With r2SCAN, we obtain for rhombohedral Ba₂CaPt₉ in R3̄m, No. 166 a formation energy of -0.70 eV/atom.
Experimentally, Ca2P2O7 (SOL-A) has a formation enthalpy of -797.5 kcal/mol (298 K). With r2SCAN, we obtain for Ca2P2O7 in C2/m a formation energy of -2.98 eV/atom.
With r2SCAN+rVV10, we obtain for monoclinic Br₄Cs₂O₂Pu in C2/m, No. 12 a formation energy of -2.09 eV/atom.
With r2SCAN, we obtain for orthorhombic HfNbZn in Amm2, No. 38 a formation energy of -0.08 eV/atom.